Calculated properties

At the r²SCAN with HSE06 band edges level, O vacancy in scheelite SrWO4 (I41/a) (in the growth that favours it most) (remark: further charges may be stable) shows a ΔH_f (E_F = E_VBM + E_g/2) of 1.59 eV.
At the r²SCAN+rVV10 with HSE06 band edges level, interstitial Cd in Cd4BeSe5 (I-4) (in the growth that favours it most) shows a ΔH_f (E_F = E_VBM + E_g/2) of 1.32 eV.
At the r²SCAN+rVV10 with HSE06 band edges level, an In dopant on a Cd site (In_Cd) in orthorhombic ordered Hg0.75Cd0.25S (#31) (at the chemical potential limit most favorable to the defect) shows a ΔH_f (E_F = E_VBM + E_g/2) of -0.51 eV.
According to r²SCAN+rVV10 with HSE06 band edges, Se vacancy in ScSbSe3 (P21/m) (site 2e at 0.4 0.25 0.16, in the growth that favours it most) (remark: further charges may be stable) has a ΔH_f (E_F = E_VBM + E_g/2) of 1.75 eV.